| Crystal | Space group | System | Functional | Remark | Result |
|---|---|---|---|---|---|
| Al,W co-doped antipolar orthorhombic Pbca HfO2 with 12.5% Al and 6.25% W on the cation sites | - | 0 GPa, Hf26Al4W2O64 quasirandom supercell, single configuration | LDA | not checked against measurements | minimum pseudocubic lattice parameter 4.901 angstrom; second-longest pseudocubic lattice parameter 4.958 angstrom; longest pseudocubic lattice constant 5.127 angstrom |
| gaseous (CF3CO)2O | - | name: trifluoroacetic anhydride | G0W0@ωB97X-D3(BJ)//ωB97X-D3(BJ) | - | binding energy of occupied level 7 counted down from the HOMO, degenerate levels counted once 16.2 eV; binding energy of occupied level 8 counted down from the HOMO, degenerate levels counted once 16.8 eV; binding energy of occupied level 9 counted down from the HOMO, degenerate levels counted once 16.9 eV; binding energy of occupied level 10 counted down from the HOMO, degenerate levels counted once 17.7 eV; binding energy of occupied level 11 counted down from the HOMO, degenerate levels counted once 17.8 eV; binding energy of occupied level 12 counted down from the HOMO, degenerate levels counted once 18.0 eV |
| P vacancy near the interface of coherently strained In0.5Ga0.5P on GaAs(001) | - | In0.5Ga0.5P side of interface 1, d = 6.3 Å, NN = 2 Ga + 2 In | HSE06 | one site in one model | total spin moment in charge state -2 1 μ_B; smallest Ga-In spacing across the vacancy for defect charge -2 2.76 angstrom; largest local magnetic moment by Hirshfeld analysis, on In, charge state -2 0.20 μ_B |
| Al(C2H5)(OH)2 + H2O → Al(OH)3 + C2H6 (gas-phase protonolysis) | - | - | ωB97M-V//ωB97X-D3(BJ) | - | ΔH of reaction at 298 K -138.8 kJ/mol; Δ_rG(100 °C, 1 bar) -134.1 kJ/mol; Δ_rG(200 °C, 1 bar) -133.2 kJ/mol; Δ_rG(300 °C, 1 bar) -132.2 kJ/mol; Δ_rG(400 °C, 1 bar) -131.3 kJ/mol |
| rutile GeO2 | P42/mnm | Cd on Ge's site, in its lowest form at each charge | HSE06 | the supercell may bias an open shell's anisotropy; not checked against measurements | P_min (q = 0), lowest principal value of the elastic dipole tensor P_ij (P > 0 for expansion) 12.0 eV; intermediate eigenvalue of the elastic dipole tensor in charge state 0 (positive for lattice expansion) 16.0 eV; largest eigenvalue of the defect force-dipole tensor at charge 0 (positive when the defect expands the lattice) 22.5 eV |
| F-transfer step from adsorbed SiF2 to the Pt(111) surface, SiF2* → SiF* + F* | - | - | harmonic transition-state theory on optB88-vdW//rev-vdW-DF2 | the same calculation in rev-vdW-DF2 missed its lab check on barriers | decadic logarithm of the forward rate coefficient in s⁻¹ at 200 °C -5.2; decadic logarithm of the forward rate coefficient in s⁻¹ at 300 °C -2.1; decadic logarithm of the forward rate coefficient in s⁻¹ at 400 °C 0.1; log10 of the reverse rate constant in s⁻¹ at 300 °C, per site at unit coverages 12.7; log10 of the reactive sticking coefficient at 300 °C 0.0 |
| cubic Rh | Fm-3m, #225 | freestanding (111) thin film (t = 3.08 nm), 14 atomic layers thick, top surface covered by an ordered hydrogen overlayer at 8 atoms nm⁻², T = 300 K, current ∥ [10-1], from atomic-sphere projections | r2SCAN | magnetic here, unlike the bulk, perhaps spuriously; functionals differ widely on its moments | proportion of the total ballistic conductance G_bal in atomic plane 12, counting from the top 6.4 %; proportion of the total ballistic conductance G_bal in atomic plane 13, counting from the top 7.4 %; proportion of the total ballistic conductance G_bal in atomic plane 14, counting from the top 7.9 % |
| β-Ga2O3 | C2/m | Zn on Ga's site next to a vacancy of O, charge 0, spin 1/2, on the O site with 3 Ga at a mean 1.91 Å and the Ga site with 6 O at a mean 2.00 Å, about C1 symmetry, nucleus: O with 3 Ga at 1.84 to 1.95 Å, 1.84 Å from the atom with the most spin | HSE06 | this charge is never the stable one | ¹⁷O A-tensor eigenvalue of smallest magnitude -37.6 MHz; principal component of A(¹⁷O) with the second-largest magnitude -38.2 MHz; ¹⁷O A-tensor eigenvalue of largest magnitude -67.1 MHz; core spin-polarisation contribution to A_iso(¹⁷O) 7.16 MHz |